According to r²SCAN+U, NiN₃O₉ (Ima2) has a bulk modulus of 25 GPa. According to r2SCAN, Ca(IO₃)₂·H₂O (P2₁/c) has a bulk modulus of 35 GPa. When BP (F-43m) is measured, the bulk modulus is 172 GPa. At the r2SCAN level, wurtzite boron phosphide shows a bulk modulus of 170 GPa. At the r2SCAN level, Au₂GeP₂ (C2/m) shows a bulk modulus of 93 GPa. According to r²SCAN+rVV10, C₁₃H₁₄Cl₂N₄OZn (P2/c) has a bulk modulus of 15 GPa. At the r2SCAN level, In₃RuMgLa (Pmma) shows a bulk modulus of 70 GPa. According to r2SCAN, Li2ZnGe (F-43m) has a bulk modulus of 56 GPa. According to r2SCAN, Ga₄Pd₂Sr₃ (C2/m) has a bulk modulus of 50 GPa. According to r²SCAN+rVV10, C₁₈H₁₄N₂O₄Zn (C2/c) has a bulk modulus of 8 GPa. According to r2SCAN, Al₈RhCo₂ (Immm) has a bulk modulus of 144 GPa. At the r²SCAN+rVV10 level, GeP₂Se₆ (R3) shows a bulk modulus of 24 GPa. At the r²SCAN+rVV10 level, AlNa₃Te₃ (P2₁/c) shows a bulk modulus of 19 GPa. At the r²SCAN+rVV10 level, BiMnSe2 (R-3m) shows a bulk modulus of 61 GPa. At the r²SCAN+rVV10 level, WTlCsS₄ (P2₁/m) shows a bulk modulus of 20 GPa. At the r2SCAN level, Fe₄WSc (F4̄3m) shows a bulk modulus of 163 GPa. At the r2SCAN level, Au₉Zr (C2/m) shows a bulk modulus of 153 GPa.